- ZrSiO4 (I41/amd), Nb on Zr's site: r2SCAN (remark: the spin is unsure; this charge state isn't settled) on-site magnetic moment of Nb in the 0 charge state, integrated over the PAW sphere 0.80 μ_B